r2SCAN on PBEsol geometries run on AlNi in Pm-3m, random substitution of nickel by ruthenium, 6.1 defects per 100 lattice sites, i.e. 12% of the Ni sublattice finished: approximate Ni share of the projected DOS at the Fermi level = 80 %, approximate Al share of the projected DOS at the Fermi level = 7 %, approximate Ru share of the projected DOS at the Fermi level = 14 %
r2SCAN on PBEsol geometries run on a-Ti45Si30O25, prepared by the melt-quenching technique (remark: a learned potential made the glass) finished: approximate Ti contribution to the projected density of states at the Fermi level = 91 %, approximate Si contribution to the projected density of states at the Fermi level = 5 %, approximate O contribution to the projected density of states at the Fermi level = 4 %
r2SCAN on PBEsol geometries run on amorphous Ti24W36N40, melt-quenched (remark: its elements have begun to separate, so it may depend on the cell's size; a learned potential made the glass) finished: approximate Ti contribution to the projected density of states at the Fermi level = 36 %, approximate W contribution to the projected density of states at the Fermi level = 57 %, approximate N contribution to the projected density of states at the Fermi level = 7 %
r2SCAN on PBEsol geometries run on a-Ti54Al36C10, prepared by the melt-quenching technique (remark: some light atoms bonded to each other; a learned potential made the glass) finished: approximate Ti contribution to the projected density of states at the Fermi level = 96 %, approximate Al contribution to the projected density of states at the Fermi level = 3 %, approximate C contribution to the projected density of states at the Fermi level = 1 %
r2SCAN on PBEsol geometries run on Al in Fm-3m, randomly placed Ru atoms on Al sites, 12.0 per 100 lattice sites finished: approximate Al share of the projected DOS at the Fermi level = 43 %, approximate Ru share of the projected DOS at the Fermi level = 57 %
r2SCAN on PBEsol geometries run on Cu in Fm-3m, random substitution of copper by tungsten, 5.8 for every 100 atomic sites of the perfect crystal finished: approximate Cu share of the projected DOS at the Fermi level = 74 %, approximate W share of the projected DOS at the Fermi level = 26 %
r2SCAN on PBEsol geometries run on a-Ta72Al18N10, prepared by the melt-quenching technique (remark: a learned potential made the glass) finished: approximate Ta contribution to the projected density of states at the Fermi level = 97 %, approximate Al contribution to the projected density of states at the Fermi level = 2 %, approximate N contribution to the projected density of states at the Fermi level = 1 %
r2SCAN on PBEsol geometries run on a-Ta36Al54C10, prepared by the melt-quenching technique (remark: a learned potential made the glass) finished: approximate Ta contribution to the projected density of states at the Fermi level = 86 %, approximate Al contribution to the projected density of states at the Fermi level = 11 %, approximate C contribution to the projected density of states at the Fermi level = 3 %
r2SCAN on PBEsol geometries run on a-Ru36Si54O10, prepared by the melt-quenching technique (remark: its elements have begun to separate, so it may depend on the cell's size; a learned potential made the glass) finished: approximate Ru contribution to the projected density of states at the Fermi level = 86 %, approximate Si contribution to the projected density of states at the Fermi level = 13 %, approximate O contribution to the projected density of states at the Fermi level = 1 %
r2SCAN on PBEsol geometries run on a-Ir36Ta54N10, prepared by the melt-quenching technique (remark: not fully relaxed; a learned potential made the glass) finished: approximate Ir contribution to the projected density of states at the Fermi level = 34 %, approximate Ta contribution to the projected density of states at the Fermi level = 64 %, approximate N contribution to the projected density of states at the Fermi level = 1 %
r2SCAN on PBEsol geometries run on a-Ir45Ta30N25, prepared by the melt-quenching technique (remark: a learned potential made the glass) finished: approximate Ir contribution to the projected density of states at the Fermi level = 70 %, approximate Ta contribution to the projected density of states at the Fermi level = 26 %, approximate N contribution to the projected density of states at the Fermi level = 4 %
r2SCAN on PBEsol geometries run on Al2Cu in I4/mcm, random substitution of aluminum by hafnium, 11.9 defects per 100 lattice sites, i.e. 18% of the Al sublattice finished: approximate Cu share of the projected DOS at the Fermi level = 38 %, approximate Al share of the projected DOS at the Fermi level = 21 %, approximate Hf share of the projected DOS at the Fermi level = 42 %
r2SCAN on PBEsol geometries run on a-Ru45Al30C25, prepared by the melt-quenching technique (remark: some light atoms bonded to each other; a learned potential made the glass) finished: approximate Ru contribution to the projected density of states at the Fermi level = 93 %, approximate Al contribution to the projected density of states at the Fermi level = 3 %, approximate C contribution to the projected density of states at the Fermi level = 5 %
r2SCAN on PBEsol geometries run on a-Ti45Al30N25, prepared by the melt-quenching technique (remark: a learned potential made the glass) finished: approximate Ti contribution to the projected density of states at the Fermi level = 91 %, approximate Al contribution to the projected density of states at the Fermi level = 5 %, approximate N contribution to the projected density of states at the Fermi level = 4 %
r2SCAN on PBEsol geometries run on Ru in P63/mmc, random substitution of ruthenium by titanium, 12.0 for every 100 atomic sites of the perfect crystal finished: approximate Ru share of the projected DOS at the Fermi level = 90 %, approximate Ti share of the projected DOS at the Fermi level = 10 %
r2SCAN on PBEsol geometries run on a-Ta45C30N25, prepared by the melt-quenching technique (remark: some light atoms bonded to each other; a learned potential made the glass) finished: approximate Ta contribution to the projected density of states at the Fermi level = 84 %, approximate C contribution to the projected density of states at the Fermi level = 9 %, approximate N contribution to the projected density of states at the Fermi level = 7 %
r2SCAN on PBEsol geometries run on a-Ir65Ta35, prepared by the melt-quenching technique (remark: a learned potential made the glass) finished: approximate Ir contribution to the projected density of states at the Fermi level = 68 %, approximate Ta contribution to the projected density of states at the Fermi level = 32 %
r2SCAN on PBEsol geometries run on Al3Sc in Pm-3m, random substitution of scandium by tantalum, 2.9 defects per 100 lattice sites, i.e. 12% of the Sc sublattice finished: approximate Sc share of the projected DOS at the Fermi level = 57 %, approximate Al share of the projected DOS at the Fermi level = 29 %, approximate Ta share of the projected DOS at the Fermi level = 14 %
r2SCAN on PBEsol geometries run on a-Ti30W45N25, prepared by the melt-quenching technique (remark: its elements have begun to separate, so it may depend on the cell's size; a learned potential made the glass) finished: approximate Ti contribution to the projected density of states at the Fermi level = 39 %, approximate W contribution to the projected density of states at the Fermi level = 57 %, approximate N contribution to the projected density of states at the Fermi level = 3 %
r2SCAN on PBEsol geometries run on amorphous Ti45N30O25, melt-quenched (remark: a learned potential made the glass) finished: approximate Ti contribution to the projected density of states at the Fermi level = 92 %, approximate N contribution to the projected density of states at the Fermi level = 4 %, approximate O contribution to the projected density of states at the Fermi level = 4 %